Calculations on a neutral Frᵢ center in Fr₂PtTe₂ (Immm, No. 71) (35-atom cell, μ_i = μ_i(pure element)) with PBEsol yield a defect formation energy of 1.8 eV.
Calculations on a neutral V_Zr center (13-fold site) in Zr₆CoSn₂ (P-62m, No. 189) (27-atom cell, μ_i = μ_i(pure element)) with LDA (remark: doubtful: it includes the strain energy of another functional's geometry) yield a defect formation energy of 2.8 eV.